Simulation summary

Compound  Symmetry  System  Method  Average lattice parameter a referred to the host unit cell [Å]  Mean c lattice constant per host cell [Å]  Misfit volume per Si solute atom with respect to the pure host [Å3]
aluminium nitride (AlN)  P6$_{3}$mc, #186  ordered alloy with Si substituting for 1 of 8 Al atoms, wurtzite structure, neutral Al7SiN8 cell of symmetry P3m1  r²SCAN  3.093  4.995  -0.7